| formula | symmetry | case | theory | volume [Å³ per atom] |
|---|---|---|---|---|
| Au3Ag | I4/mmm | - | r2SCAN+SOC | 17.3 |
| Hg3ZnS2Te2 | P3m1 | -1.2% (0001) biaxial strain | LDA | 26.8 |
| PdAu4Ag3 | I4/mmm | +1.2% (001) biaxial strain | r2SCAN+D3(BJ)+SOC | 16.7 |
| ScInGaCrO6 | R3 | - | PBEsol | 10.8 |
| ordered MnGa0.25Al0.75 | Pmmm | ferromagnetic (100) planes stacked antiferromagnetically | r2SCAN | 13.9 |
| PbSbSe2I | C2/m | under 3 GPa | HSE06 | 30.3 |
| Ru4Pd4Ni | I4/mmm | uniaxially strained by +3% along [001] | PBEsol | 13.8 |
| Al2OTe2 | Imm2 | - | SCAN | 28.2 |
| Ga2B2NAs3 | Amm2 | - | optB88-vdW | 16.1 |
| TaNb3Mo3Al | R3 | +1.5% (11-20) biaxial strain | MACE-MPA-0 (machine-learned potential) | 17.2 |
| Ti2VCN2 | I4mm | under 8 GPa | HSE06 | 9.0 |
| NbCrW4CN5 | Pm | - | r2SCAN | 10.2 |
| Cu4AlGa2BS8 | C2 | - | r2SCAN | 17.3 |
| Cs3Rb2CuBiSb | R3m | under 4 GPa | CHGNet 0.3.0 (machine-learned potential) | 34.5 |
| BeSe | P63/mmc | - | r2SCAN | 14.8 |
| Mg2TlSbN4 | Pmn21 | - | SevenNet-l3i5+D3(BJ) (machine-learned potential) | 14.3 |